Sc2V2O7 (Fd-3m, no. 227); r2SCAN+U; mean Bader charge (Sc): 2.15 e; mean Bader charge (V): 2.26 e; mean Bader charge (O): -1.26 e
Sc2GaTe (Cmcm, no. 63); r²SCAN (remark: metallic, and in good metals electrons carry most of the heat); bulk over shear modulus: 1.56; longitudinal sound speed: 4.87 km/s; transverse sound speed: 2.86 km/s; mean sound speed: 3.17 km/s; Debye temperature: 334 K; minimum lattice thermal conductivity: 0.74 W/(m K)
YRuSn (P4/nmm, no. 129); r²SCAN (remark: metallic, and in good metals electrons carry most of the heat); bulk over shear modulus: 2.15; longitudinal sound speed: 4.39 km/s; transverse sound speed: 2.35 km/s; mean sound speed: 2.62 km/s; Debye temperature: 276 K; minimum lattice thermal conductivity: 0.63 W/(m K)
CsIrPoO6 (Imma, no. 74); r²SCAN; electrons per atom (filled shells, O 2p): 4.8; band centre from the Fermi level (filled shells, O 2p): -3.35 eV
AsBr5Cl6 (P-1, no. 2); r2SCAN+rVV10; theoretical least direct gap: 1.22 eV
La2MgNi2Al3 (Cm, no. 8); r²SCAN; field gradient Vzz (Mg): 1.25 ×10²¹ V/m²; field gradient's asymmetry (Mg): 0.32; quadrupole coupling size (Mg): 6.00 MHz; highest NQR line (Mg): 1.77 MHz
Er5Ni2In4 (Pbam, no. 55); r²SCAN; volume: 22.5 Å³/atom
C10H11N3O4 (P-1, no. 2); r2SCAN+rVV10; energy above hull: 210 meV/atom; cohesive energy: 4.93 eV/atom; density: 1.61 g/cm³